Calculated properties

Crystal  Symmetry  Case  Method  Remark  Result
MgLa3Al  Cmcm  (001) surface, 8.2 Å film  PBEsol  -  DOS near EF (about ±0.2 eV) 1.145 states/eV per atom
tetragonal Ta2WAl  P4/mmm  -  r2SCAN  -  DOS near EF (about ±0.4 eV) 0.519 states/eV per atom
monoclinic BiVO4 (BVO)  C2  (100) facet, 12.6 Å film  r2SCAN  -  mean NN distance 1.771 Å; slab thickness between the outermost nuclei 11.94 Å; smallest interatomic separation 1.614 Å
ScRhAu2  I-4m2  (100) surface, 8.1 Å film  BLYP  -  E_vac − EF 3.5 eV
Cs2PdH2  Pnnm  Au substituting for Pd, 1 in 6  LDA  doubtful: it includes the strain energy of another functional's geometry  substitutional energy 0.8 eV
trigonal NbGe2 (niobium digermanide)  P3_212  point defect Bi_Ge, 1 in 18  MACE-MPA-0 (machine-learned potential)  -  substitutional energy 1.7 eV
monoclinic ZrTeS4  C2/m  two-dimensional crystal, 3 layers  MS-B86bl  -  directionally averaged hole effective mass (harmonic mean) 0.271 m₀
rhombohedral KAcSeTe  R3m  -  r2SCAN  -  average volume per atom 38 Å³/atom
monoclinic MnPt2Cu6 (100) surface  C2/m  10.5 Å film  r2SCAN  not the ground state  magnetic moment per atom 0.5 μB/atom
rhombohedral LaYGeSe (11-20) surface  R3m  6.3 Å film  HSE12s  doubtful: it includes the strain energy of another functional's geometry  γ_surf 1.3 J/m²
tetragonal CrIr4 (001) surface  I4/m  9.4 Å film  r2SCAN+rVV10  -  DOS near EF (about ±0.2 eV) 0.946 states/eV per atom; spin polarization around the Fermi energy 18.53 %; maximum local spin moment 3.445 Bohr magnetons
ε-indium monoselenide  -  two-dimensional crystal, 3 layers  HSE06@PBE  -  E_vac − E_VBM 5.9 eV
monoclinic ordered Sn0.375Ge0.625  Cm  -  r2SCAN  -  lattice constant a 15.81 Å; lattice constant b 4.240 Å; length of lattice vector c 7.345 Å
AsP3  Cm  Sb substituting for As, 1 in 12  SevenNet-l3i5+D3(BJ) (machine-learned potential)  -  substitutional energy 0.0 eV
anticotunnite lithia  -  point defect Pd_Li (3-fold site), 6.25% Pd  r2SCAN  -  total spin moment per cell 1 Bohr magnetons; maximum local spin moment 0.668 Bohr magnetons
tetragonal Co2CuSi2  P4/mbm  point defect Sn_Si, 1 in 12  vdW-DF3-opt1  -  DOS near EF (about ±0.4 eV) 0.356 states/eV per atom